DFT results

* gas-phase dissociative electron attachment e⁻ + GaHMeCl → GaHCl⁻ + CH3: B2GP-PLYP-D3(BJ)//ωB97X-D3(BJ) (remark: not checked against measurements) thermodynamic threshold energy at 0 K 1.26 eV
* reaction RuF(NH2)(g) + e⁻ → RuF⁻(g) + NH2(g): PBE0-D3(BJ)//ωB97X-D3(BJ) (remark: not checked against measurements) thermodynamic threshold energy at 0 K 2.12 eV
* the gas-phase ion-pair formation e⁻ + SnF3Br → SnF3⁺ + Br⁻ + e⁻: CCSD(T)//ωB97X-D3(BJ) (remark: not checked against measurements) thermodynamic threshold energy at 0 K 9.94 eV
* the gas-phase dissociative ionization e⁻ + CF3OCF=CF2 → CF3O + C2F3⁺ + 2 e⁻, parent molecule: perfluoro(methyl vinyl ether): PBE0-D3(BJ)//ωB97X-D3(BJ) (remark: a ground state's spin is unsure) thermodynamic threshold energy at 0 K 14.45 eV
* gas-phase dissociative electron attachment e⁻ + Ge(OH)(acac) → Ge(acac) + OH⁻, acac: acetylacetonato: PBE0-D3(BJ)//ωB97X-D3(BJ) (remark: not checked against measurements) thermodynamic threshold energy at 0 K 2.68 eV
* electron-impact ion-pair formation from gas-phase IrF2Cl giving IrFCl⁺ and F⁻: ωB97M-V//ωB97X-D3(BJ) (remark: not checked against measurements) thermodynamic threshold energy at 0 K 10.21 eV
* gas-phase dissociative electron attachment e⁻ + Sn(NMe2)4 → Sn(NMe2)3 + NMe2⁻: B2GP-PLYP-D3(BJ)//ωB97X-D3(BJ) (remark: not checked against measurements) thermodynamic threshold energy at 0 K 1.93 eV
* gas-phase dissociative electron attachment e⁻ + AlMe2(StBu) → AlMe(StBu) + CH3⁻: PBE0-D3(BJ)//ωB97X-D3(BJ) (remark: not checked against measurements) thermodynamic threshold energy at 0 K 3.38 eV
* dissociative electron attachment to gas-phase RuFCl2 yielding Cl⁻ and RuFCl: ωB97M-V//ωB97X-D3(BJ) (remark: not checked against measurements) thermodynamic threshold energy at 0 K -1.24 eV
* the gas-phase dissociative ionization e⁻ + Mo(C2H4) → Mo + C2H4⁺ + 2 e⁻: PBE0-D3(BJ)//ωB97X-D3(BJ) (remark: not checked against measurements) thermodynamic threshold energy at 0 K 11.09 eV
* gas-phase dissociative ionization e⁻ + MoMe(CO)2 → MoMe(CO)⁺ + CO + 2 e⁻: PBE0-D3(BJ)//ωB97X-D3(BJ) (remark: not checked against measurements) thermodynamic threshold energy at 0 K 8.76 eV
* electron-induced loss of a singly charged fluorine cation from gas-phase RuH2F leaving neutral RuH2 and 2 free electrons: CCSD(T)//ωB97X-D3(BJ) (remark: not checked against measurements; a species has a lower, rearranged form) thermodynamic threshold energy at 0 K 21.49 eV
* gas-phase dissociative electron attachment e⁻ + SnH2Et → SnHEt + H⁻: ωB97M-V//ωB97X-D3(BJ) (remark: not checked against measurements) thermodynamic threshold energy at 0 K 1.26 eV
* dissociative ionization of gaseous NbH by electron impact to give Nb + H⁺ + 2 e⁻: B2GP-PLYP-D3(BJ)//ωB97X-D3(BJ) (remark: not checked against measurements) thermodynamic threshold energy at 0 K 16.23 eV
* the gas-phase ion-pair formation e⁻ + SnMe3(SMe) → SnMe2(SMe)⁺ + CH3⁻ + e⁻: PBE0-D3(BJ)//ωB97X-D3(BJ) (remark: not checked against measurements) thermodynamic threshold energy at 0 K 9.15 eV
* gas-phase ion-pair formation e⁻ + AsMe2(iPr) → AsMe2⁻ + iPr⁺ + e⁻: r²SCAN-D4//ωB97X-D3(BJ) (remark: not checked against measurements) thermodynamic threshold energy at 0 K 9.12 eV
* electron-induced loss of a singly charged fluorine cation from gas-phase GeF2I2 leaving neutral GeFI2 and 2 free electrons: r²SCAN-D4//ωB97X-D3(BJ) (remark: not checked against measurements) thermodynamic threshold energy at 0 K 22.37 eV
* gas-phase ion-pair formation e⁻ + Sr(allyl)2 → Sr(allyl)⁺ + allyl⁻ + e⁻: CCSD(T)//ωB97X-D3(BJ) (remark: not checked against measurements) thermodynamic threshold energy at 0 K 6.93 eV
* the gas-phase dissociative ionization e⁻ + AlH2(NHMe) → AlH2⁺ + NHMe + 2 e⁻: B2GP-PLYP-D3(BJ)//ωB97X-D3(BJ) (remark: not checked against measurements) thermodynamic threshold energy at 0 K 11.39 eV
* electron-impact ion-pair formation from gas-phase POI2 giving PI2⁺ and O⁻: CCSD(T)//ωB97X-D3(BJ) (remark: not checked against measurements) thermodynamic threshold energy at 0 K 11.49 eV
* ion-pair production in the gas phase (e + BH(OH2) → H2O⁺ + BH⁻ + e): PBE0-D3(BJ)//ωB97X-D3(BJ) (remark: not checked against measurements; a structure keeps a stray imaginary mode; the neutral has a lower form) thermodynamic threshold energy at 0 K 12.50 eV
* gas-phase dissociative ionization e⁻ + TaMeCl → TaMe + Cl⁺ + 2 e⁻: B2GP-PLYP-D3(BJ)//ωB97X-D3(BJ) (remark: not checked against measurements; a ground state's spin is unsure) thermodynamic threshold energy at 0 K 17.68 eV
* reaction W(CO)5(OH2)(g) + e⁻ → W(CO)4(OH2)⁻(g) + CO(g): PBE0-D3(BJ)//ωB97X-D3(BJ) (remark: not checked against measurements) thermodynamic threshold energy at 0 K 0.41 eV
* gas-phase electron–SiHBrI collision process yielding the SiHI⁺ fragment ion, a neutral Br atom and 2 free electrons: PBE0-D3(BJ)//ωB97X-D3(BJ) (remark: not checked against measurements) thermodynamic threshold energy at 0 K 11.47 eV
* the gas-phase dissociative electron attachment e⁻ + ScCl2I → ScClI + Cl⁻: CCSD(T)//ωB97X-D3(BJ) (remark: not checked against measurements) thermodynamic threshold energy at 0 K 1.83 eV
* gas-phase ion-pair formation e⁻ + Hf(OMe)4(PH3) → Hf(OMe)4⁻ + PH3⁺ + e⁻: B2GP-PLYP-D3(BJ)//ωB97X-D3(BJ) (remark: not checked against measurements) thermodynamic threshold energy at 0 K 10.68 eV
* electron ionization of gaseous SiCl2(SH) with neutral loss of SiCl2 to leave SH⁺ and 2 free electrons: PBE0-D3(BJ)//ωB97X-D3(BJ) (remark: not checked against measurements) thermodynamic threshold energy at 0 K 12.55 eV
* gas-phase dissociative electron attachment e⁻ + SiMe3(CF3) → SiMe3⁻ + CF3: ωB97M-V//ωB97X-D3(BJ) (remark: not checked against measurements) thermodynamic threshold energy at 0 K 3.23 eV
* the gas-phase dissociative ionization e⁻ + Ru(C6H6)(chd) → Ru(C6H6) + chd⁺ + 2 e⁻, chd: 1,3-cyclohexadiene: PBE0-D3(BJ)//ωB97X-D3(BJ) (remark: not checked against measurements; the double hybrid and the other functionals disagree) thermodynamic threshold energy at 0 K 11.31 eV
* gas-phase dissociative ionization e⁻ + GaMe(OSiH3) → Ga(OSiH3)⁺ + CH3 + 2 e⁻: B2GP-PLYP-D3(BJ)//ωB97X-D3(BJ) (remark: not checked against measurements) thermodynamic threshold energy at 0 K 10.34 eV
* gas-phase ion-pair formation e⁻ + TaCl4(OtBu) → TaCl4⁻ + OtBu⁺ (rearranged) + e⁻: B2GP-PLYP-D3(BJ)//ωB97X-D3(BJ) (remark: not checked against measurements; a ground state's spin is unsure) thermodynamic threshold energy at 0 K 8.61 eV
* gas-phase ion-pair formation e⁻ + 1-C4F8 → CF3CFCFCF2⁺ + F⁻ + e⁻, parent molecule: octafluoro-1-butene: B2GP-PLYP-D3(BJ)//ωB97X-D3(BJ) (remark: not checked against measurements) thermodynamic threshold energy at 0 K 9.47 eV